amorphous Al2O3 with 7.2 OH per nm², reaction O-H* + Hf(NMe2)4 → O-Hf(NMe2)3* + HNMe2 (Hf(NMe2)4 = tetrakis(dimethylamido)hafnium) at a full inhibitor layer of ethanol (bound by EtOH + OH* → C2H5O* + H2O; 5.4 per nm²), 1.11 nm² cell; optB88-vdW//r²SCAN+rVV10 (remark: not checked against measurements; a surface atom is drawn up, over an unknown barrier; from a constrained structure, not a true saddle; one patch of a glass that a learned potential made; the slab has a lower form; the top may be a constrained point on the way into the layer); apparent activation energy relative to the separated reactants 0.24 eV
amorphous SiO2 with 4.1 OH per nm², reaction Ru(tmm)(CO)3 → Ru(tmm)(CO)2* + CO (Ru(tmm)(CO)3 = tricarbonyl(trimethylenemethane)ruthenium) at a full inhibitor layer of CF3COOH (bound by CF3COOH + OH* → C2O2F3* + H2O; 3.4 per nm²), less one molecule per cell,, 1.45 nm² cell; optB88-vdW//r²SCAN+rVV10 (remark: not checked against measurements; an unconfirmed saddle; one patch of a glass that a learned potential made; the slab has a lower form); apparent activation energy relative to the separated reactants 0.99 eV; energy barrier with respect to the adsorbed state 1.80 eV; shift of the transition-state energy by the inhibitor, inhibited less uninhibited surface, each at its best site 0.29 eV
bare W(110) slab, reaction Mo(NMe2)4 → C8H23MoN4* + H* (by C-H scission; Mo(NMe2)4 = tetrakis(dimethylamido)molybdenum) at a full inhibitor layer of acetic acid (bound by AcOH → C2H3O2* + ½ H2; 7.4 per nm²), A = 1.48 nm² per cell; rev-vdW-DF2//r²SCAN+rVV10 (remark: not checked against measurements; from a constrained structure, not a true saddle; the inhibitors move aside, over an unknown barrier); apparent activation energy relative to the separated reactants 4.47 eV; energy barrier with respect to the adsorbed state 4.94 eV; shift of the transition-state energy by the inhibitor, inhibited less uninhibited surface, each at its best site 8.29 eV
bare Ru(0001) slab, reaction Ru(EtCp)2 → C14H17Ru* + H* (by C-H scission; Ru(EtCp)2 = bis(ethylcyclopentadienyl)ruthenium) at a full inhibitor layer of 1,2,4-triazole (bound by triazole → C2H3N3*; 3.8 per nm²), A = 1.57 nm² per cell; rev-vdW-DF2//r²SCAN+rVV10 (remark: not checked against measurements; an unconfirmed saddle; the inhibitors move aside, over an unknown barrier); apparent activation energy relative to the separated reactants 0.42 eV; energy barrier with respect to the adsorbed state 1.13 eV; shift of the transition-state energy by the inhibitor, inhibited less uninhibited surface, each at its best site 2.26 eV
a-Si3N4 with 4.3 NH2/nm² and 4.3 NH/nm², reaction N-H* + MoCl5 → N-MoCl4* + HCl at a full inhibitor layer of benzotriazole (bound by benzotriazole + NH2* → C6H4N3* + NH3; 3.4 per nm²), less one molecule per cell,, A = 1.16 nm² per cell; rev-vdW-DF2//r²SCAN+rVV10 (remark: not checked against measurements; from a constrained structure, not a true saddle; its edge-sharing tetrahedra may be unusually reactive; one patch of a glass that a learned potential made; the products lie above the transition state; the slab has a lower form); apparent activation energy relative to the separated reactants -0.61 eV; shift of the transition-state energy by the inhibitor, inhibited less uninhibited surface, each at its best site 0.23 eV